DFT results

## amorphous InGaZnO4, O atom (bonded to 2 Ga and 2 Zn; 3.61 Å from the defect) at interstitial H (charge -1; as a hydroxyl; nearest metals Ga at 2.3 Å, Ga at 2.4 Å, Ga at 2.7 Å, Zn at 2.7 Å and Zn at 2.7 Å)
r2SCAN results
remark: such values missed their lab check; a learned potential made the glass; the structure isn't a minimum in HSE06; it may ionize in a larger cell; metals trap two of the electrons, and in HSE06 such forms are almost never as stable as charge +1; includes a lasting rearrangement of the glass; the sign means little, as η is near 1
C_Q (e²qQ/h) of ¹⁷O: -3.25 MHz
η (EFG): 0.90

## CF$_{2}$C(O)CC(CF)O adsorbate on Cu(111)
rev-vdW-DF2 results
smallest bond length between C of the adsorbate and Cu of the surface: 1.98 Å
smallest bond length between O of the adsorbate and Cu of the surface: 2.01 Å
r$_{max}$(O–C), adsorbate-internal bonds: 1.36 Å
maximum C–C bond distance in the adsorbate: 1.49 Å
r$_{max}$(C–F), adsorbate-internal bonds: 1.37 Å

## Mo(110) surface with a 1/2 ML (2×1) oxygen overlayer in threefold sites, Br atom (bonded to Hf, and to 2 Mo of the surface; one of 2 alike) of intact adsorbed HfBr4, areal coverage of 0.89 per square nanometer
RPBE ΔSCF on r²SCAN+rVV10 geometries results
remark: not checked against measurements; partly dissociated, with a bond stretched by over 18%
ΔE$_{B}$(Br 3d5/2) relative to Hf-bonded Br in HfBr$_{4}$ gas with the surface's pre-adsorption work function added: -2.16 eV

## a-HfO$_{2}$ (initially 6.7 OH/nm²) with 5.0 OH/nm² replaced by F, reaction OH(surface) + 1/2 F2(g) → F(surface) + 1/2 O2(g) + 1/2 H2(g), simulation cell with a 1.20 nm² cross-section parallel to the surface
r²SCAN+rVV10 results
remark: not checked against measurements; a rebuilt layer, which a real surface needn't reach; one patch of a glass that a learned potential made
mean energy of reaction for building up this coverage from zero: -0.79 eV